According to DFT-r2SCAN, Ge substituting for As (next to 3 Al and 1 Ga) in ordered Ga0.2Al0.8P0.2As0.8 in Cm (1/20 substitution) has a cell length a of 6.889 Å, a lattice parameter b of 19.97 Å, a c of 3.975 Å, an average distance from the dopant site to its 4 nearest neighbors of 2.438 Å and a relative variation of the volume per atom of 0.212 %.
At the HSE06+D3(BJ) level, HfSbSe4 in C2/m shows an electronic DOS in a window of about ±0.2 eV centered on the Fermi energy of 0.273 states/eV per atom.
At the DFT-r2SCAN level, WC-type ZrSe(11-20) surface (film 5.3 angstroms in thickness) shows an electronic DOS in a window of about ±0.2 eV centered on the Fermi energy of 0.863 states/eV per atom.
According to DFT-HSE06, GdBiO4(001) surface in P2_1/c (film 11.6 angstroms in thickness) has a calculated bandgap energy of 1.8 eV.